Simulation summary

With HSE, we obtain for TaNbAs2P2 [P1] a volume per atom of 17 Å³/atom.

With GGA-PBEsol, we obtain for CdZnSe2 [P3m1] a volume per atom of 25 Å³/atom.